Calculated properties

r²SCAN+U run on nickelaustinite (AsCaHNiO5), T/K = 300 finished: wavenumber below which vibrational modes carry 50% of the heat current = 67 cm-1, wavenumber below which vibrational modes carry 90% of the heat current = 129 cm-1
r2SCAN meta-GGA run on Cu2F8Zn (space group No. 14), T/K = 300 finished: wavenumber below which vibrational modes carry 50% of the heat current = 41 cm-1, wavenumber below which vibrational modes carry 90% of the heat current = 137 cm-1
r2SCAN meta-GGA run on Au3S3Sb (space group No. 161), T/K = 600 finished: wavenumber below which vibrational modes carry 50% of the heat current = 22 cm-1, wavenumber below which vibrational modes carry 90% of the heat current = 87 cm-1
r2SCAN meta-GGA run on MgSnTeO6 (space group P321), at 300 K finished: wavenumber below which vibrational modes carry 50% of the heat current = 60 cm-1, wavenumber below which vibrational modes carry 90% of the heat current = 124 cm-1
r2SCAN meta-GGA run on GaNd3NiS7 (space group No. 173), T/K = 600 finished: wavenumber below which vibrational modes carry 50% of the heat current = 36 cm-1, wavenumber below which vibrational modes carry 90% of the heat current = 88 cm-1
r²SCAN+U+rVV10 run on Br3Mo (space group No. 193), T/K = 600 finished: wavenumber below which vibrational modes carry 50% of the heat current = 48 cm-1, wavenumber below which vibrational modes carry 90% of the heat current = 209 cm-1
r²SCAN+U run on AsCoO6Rh (space group No. 163), T/K = 600 finished: wavenumber below which vibrational modes carry 50% of the heat current = 90 cm-1, wavenumber below which vibrational modes carry 90% of the heat current = 213 cm-1
r2SCAN meta-GGA run on O8SnSrV2 (space group No. 15), T/K = 300 finished: wavenumber below which vibrational modes carry 50% of the heat current = 52 cm-1, wavenumber below which vibrational modes carry 90% of the heat current = 320 cm-1
r²SCAN+rVV10 run on SeTeW (space group No. 187), T/K = 300 finished: wavenumber below which vibrational modes carry 50% of the heat current = 62 cm-1, wavenumber below which vibrational modes carry 90% of the heat current = 100 cm-1
r²SCAN+rVV10 run on Sc2Se3 (space group R-3m), at 600 K finished: wavenumber below which vibrational modes carry 50% of the heat current = 57 cm-1, wavenumber below which vibrational modes carry 90% of the heat current = 109 cm-1
r2SCAN meta-GGA run on Cu2SSe2Sn (space group No. 36), T/K = 300 finished: wavenumber below which vibrational modes carry 50% of the heat current = 28 cm-1, wavenumber below which vibrational modes carry 90% of the heat current = 61 cm-1
r2SCAN meta-GGA run on AlBiO6Ru (space group No. 102), T/K = 600 finished: wavenumber below which vibrational modes carry 50% of the heat current = 70 cm-1, wavenumber below which vibrational modes carry 90% of the heat current = 205 cm-1
r²SCAN+U run on FeTa2O6 (space group P42/mnm), at 300 K finished: wavenumber below which vibrational modes carry 50% of the heat current = 70 cm-1, wavenumber below which vibrational modes carry 90% of the heat current = 249 cm-1
r²SCAN+rVV10 run on Al2Mg2Se5 (space group No. 164), T/K = 300 finished: wavenumber below which vibrational modes carry 50% of the heat current = 63 cm-1, wavenumber below which vibrational modes carry 90% of the heat current = 118 cm-1
r2SCAN meta-GGA run on LaO6SbZr (space group No. 149), T/K = 300 finished: wavenumber below which vibrational modes carry 50% of the heat current = 62 cm-1, wavenumber below which vibrational modes carry 90% of the heat current = 198 cm-1
r²SCAN+U run on MoO5V (space group No. 8), T/K = 600 finished: wavenumber below which vibrational modes carry 50% of the heat current = 75 cm-1, wavenumber below which vibrational modes carry 90% of the heat current = 338 cm-1
r2SCAN meta-GGA run on Cu4NiSi2S7 (space group P1), at 600 K finished: wavenumber below which vibrational modes carry 50% of the heat current = 36 cm-1, wavenumber below which vibrational modes carry 90% of the heat current = 61 cm-1
r2SCAN meta-GGA run on ordered Ga0.5Al0.5P (space group No. 115), T/K = 300 finished: wavenumber below which vibrational modes carry 50% of the heat current = 62 cm-1, wavenumber below which vibrational modes carry 90% of the heat current = 165 cm-1
r2SCAN meta-GGA run on ordered In0.25Ga1.75O3 (space group No. 2), T/K = 600 finished: wavenumber below which vibrational modes carry 50% of the heat current = 64 cm-1, wavenumber below which vibrational modes carry 90% of the heat current = 189 cm-1
r2SCAN meta-GGA run on Hf3N2O3 (space group No. 63), T/K = 600 finished: wavenumber below which vibrational modes carry 50% of the heat current = 59 cm-1, wavenumber below which vibrational modes carry 90% of the heat current = 185 cm-1
r2SCAN meta-GGA run on cristobalite-type BO4P (space group No. 82), T/K = 300 finished: wavenumber below which vibrational modes carry 50% of the heat current = 136 cm-1, wavenumber below which vibrational modes carry 90% of the heat current = 291 cm-1
r2SCAN meta-GGA run on B2Fe5Si (space group No. 140), T/K = 600 finished: wavenumber below which vibrational modes carry 50% of the heat current = 106 cm-1, wavenumber below which vibrational modes carry 90% of the heat current = 222 cm-1
r2SCAN meta-GGA run on BaMoO6Se (space group No. 14), T/K = 300 finished: wavenumber below which vibrational modes carry 50% of the heat current = 43 cm-1, wavenumber below which vibrational modes carry 90% of the heat current = 319 cm-1
r2SCAN meta-GGA run on Cu2FeSe4Si (space group No. 121), T/K = 300 finished: wavenumber below which vibrational modes carry 50% of the heat current = 32 cm-1, wavenumber below which vibrational modes carry 90% of the heat current = 80 cm-1
r²SCAN+rVV10 run on CsLuSe2 (space group R-3m), at 300 K finished: wavenumber below which vibrational modes carry 50% of the heat current = 46 cm-1, wavenumber below which vibrational modes carry 90% of the heat current = 96 cm-1
r²SCAN+rVV10 run on C8H4CuN4NiS4 (space group No. 131), T/K = 300 finished: wavenumber below which vibrational modes carry 50% of the heat current = 61 cm-1, wavenumber below which vibrational modes carry 90% of the heat current = 208 cm-1
r²SCAN+rVV10 run on ZnInGaSe4 (space group I-4), at 600 K finished: wavenumber below which vibrational modes carry 50% of the heat current = 37 cm-1, wavenumber below which vibrational modes carry 90% of the heat current = 75 cm-1
r²SCAN+rVV10 run on Ca2OSb2Sr2 (space group No. 139), T/K = 600 finished: wavenumber below which vibrational modes carry 50% of the heat current = 54 cm-1, wavenumber below which vibrational modes carry 90% of the heat current = 190 cm-1
r²SCAN+U run on NaO6Si2V (space group No. 15), T/K = 600 finished: wavenumber below which vibrational modes carry 50% of the heat current = 88 cm-1, wavenumber below which vibrational modes carry 90% of the heat current = 397 cm-1
r²SCAN+U run on IrNiO6Sb (space group No. 102), T/K = 300 finished: wavenumber below which vibrational modes carry 50% of the heat current = 80 cm-1, wavenumber below which vibrational modes carry 90% of the heat current = 155 cm-1
r2SCAN meta-GGA run on FeB-type HfSi (space group Pnma), at 600 K finished: wavenumber below which vibrational modes carry 50% of the heat current = 86 cm-1, wavenumber below which vibrational modes carry 90% of the heat current = 129 cm-1
r2SCAN meta-GGA run on pyrite-type PdSe2, T/K = 300 finished: wavenumber below which vibrational modes carry 50% of the heat current = 58 cm-1, wavenumber below which vibrational modes carry 90% of the heat current = 114 cm-1